Simulation summary

Compound & Symmetry & Functional & Bulk modulus [GPa] \\
\hline
MgZr₂TiC₂N₂ & R3̄m & DFT-r2SCAN & 212 \\